Simulation summary

Cu(111) (clean surface), surface Cu atom (bonded to 9 Cu, and to F of the adsorbate; level with the adsorbate-free surface's top heavy atom; one of 6 alike) beside reacted NF3 (split into FN (on Cu) and 2 × F (on Cu)), coverage 1.14 × 10¹⁴ cm⁻²
functional: PBEsol ΔSCF on r2SCAN+rVV10 geometries
remark: its lab check passed, but had no case like this; other products may be lower
Cu 2p3/2 BE (vs. E_F, one-point calibration to experiment): 932.37 eV
binding energy offset of the copper 2p3/2 photoemission peak from the substrate's own peak: -0.44 eV

a free-standing (101) film of 8 cation layers cut from polar orthorhombic (Pca21) HfO2, polar axis c, in-plane lattice relaxed, with areas as cut, with 1 × (OH⁻ added on the positive face and H⁺ added on the negative face) per 36 Å² cell
functional: one-shot HSE06 on r2SCAN+rVV10 orbitals and geometries
remark: this method missed its lab check; sensitive to the arrangement of H; the k-mesh can miss a band edge
ionization energy from the bulk VBM at the positive polar surface: 7.05 eV
ionization energy from the bulk VBM at the negative polar surface: 7.03 eV

gaseous Ru(N2), name: (dinitrogen)ruthenium
functional: ωB97M-V//ωB97X-D3(BJ)
remark: spin-contaminated
ΔE_relax (anion, neutral geometry → anion geometry): -0.02 eV

bare alpha-Al2O3(0001), ligand transfer O* + NbF5 → O-NbF4* + F*, which hands F to a top Al atom (originally bonded to 3 O), in-plane supercell area: 1.37 nm2
functional: r2SCAN+rVV10
length of the F–Al bond formed in the reaction, in the product geometry: 1.65 Å
length of the Nb–O bond formed in the reaction, in the product geometry: 1.88 Å

amorphous SiO2 with a surface F coverage of 4.1 nm⁻², etch step (*O)2SiF2 + HF(g) + HF(g) → (*O)SiF3 + *OH + HF(g) (HF breaking the Si-O back bond, with a second HF as the proton's relay), cleavage of the 1.61 Å bond of the Si initially coordinated by F at 1.56 and 1.58 Å and O at 1.60 and 1.61 Å, cell area 1.45 nm²
functional: HSE06-D3(BJ)//r2SCAN+rVV10 with a ωB97M-V cluster correction
remark: r2SCAN+rVV10 missed its lab check on barriers; one patch of a glass that a learned potential made; one site of one small amorphous model; the surface is metastable, as it has a lower form
E(TS) − E(separated reactants): 0.17 eV
backward barrier from the surface-bound products: 0.97 eV

gaseous BiI2, name: bismuth diiodide
functional: binary-encounter-Bethe (BEB) theory on Hartree-Fock orbitals with an ωB97M-V threshold
remark: not checked against measurements
⟨σ_ion v⟩ for Maxwellian electrons at kT_e = 2 eV: 1.1e-15 m³/s
⟨σ_ion v⟩ for Maxwellian electrons at kT_e = 3 eV: 7.3e-15 m³/s
⟨σ_ion v⟩ for Maxwellian electrons at kT_e = 5 eV: 3.7e-14 m³/s
⟨σ_ion v⟩ for Maxwellian electrons at kT_e = 10 eV: 1.5e-13 m³/s

single Rh adatom on a free-standing pristine 1T-PtSe2 monolayer, transition-state structure for through-plane migration across the sheet
functional: r2SCAN+rVV10
distance from the sheet's mid-plane: 0.47 Å
net atomic charge of Rh from Bader analysis: 0.29 e
Hirshfeld spin moment of Rh: 0.40 μ_B
total spin magnetic moment: 1 μ_B
d_min(Rh–Se): 2.31 Å
d_min(Rh–Pt): 2.59 Å

the gas-phase reaction CH3CH(CH3)NH2 → CH3CHCH3 + NH2
functional: a collision-limit estimate on r2SCAN-D4//PBE0-D3(BJ) with Lindemann falloff
remark: not checked against measurements
log k upper limit (base 10, k in s⁻¹) at 300 °C and 100 Pa N2: -9.7

pair of neutral Cd and Ba atoms in vacuum, lowest state found, impact parameter b = 0, vs. E_cm
functional: scalar-relativistic r2SCAN
remark: not checked against measurements
r_min at 1 eV: 2.630 Å
r_min at 3 eV: 2.281 Å
r_min at 10 eV: 1.903 Å
r_min at 30 eV: 1.578 Å
r_min at 100 eV: 1.253 Å
r_min at 300 eV: 0.996 Å

Al2Ca [Fd-3m], interstitial Al
functional: r2SCAN + defect scattering theory
remark: not checked against measurements; a host atom left its site as it relaxed
specific residual resistivity (dilute limit): 12.8 μΩ cm per at.%

ZrRu2 [P63/mmc], r2SCAN structure
functional: PBEsol + Boltzmann transport with a constant mean free path
remark: the same calculation in r2SCAN missed its lab check; the mean Hall coefficient's sign depends on the scattering that is assumed
low-field ordinary Hall constant at 295 K for a field applied along the a direction (positive if hole-like): 1.45 ×10⁻¹⁰ m³/C
low-field ordinary R_H (295 K, H ∥ c): -1.26 ×10⁻¹⁰ m³/C
directional mean of the ordinary Hall coefficient for ω_cτ ≪ 1 at 295 K (R_H < 0 for electrons): 0.548 ×10⁻¹⁰ m³/C

dissociative attachment process e + BrF5 → F⁻ + BrF4 in the gas phase
functional: ωB97M-V//ωB97X-D3(BJ)
remark: not checked against measurements
thermodynamic threshold (T = 0 K): -0.94 eV